DFT results

* O2 Sn1 [P4₂/mnm, no. 136], rutile type, tensile loading in the [100] direction, transverse and shear stresses relaxed: DFT-r2SCAN (remark: on a k-mesh that may miss the band edges) calculated band gap at 0% tensile strain 1.73 eV, calculated band gap at 1% tensile strain 1.71 eV, calculated band gap at 2.5% tensile strain 1.70 eV, calculated band gap at 5% tensile strain 1.69 eV, calculated band gap at 7.5% tensile strain 1.68 eV, calculated band gap at 10% tensile strain 1.68 eV